Computed values

DD-RSH-CAM gives monoclinic K<sub>2</sub>HgCl<sub>4</sub> (C2/m) a calculated band gap of 5.45 eV.
DFT-HSE06 predicts that tetragonal BaCa<sub>2</sub>GaO<sub>4</sub>F (I4/mcm) (-3% biaxial strain in (001), no Poisson relaxation) has a calculated band gap of 6.37 eV.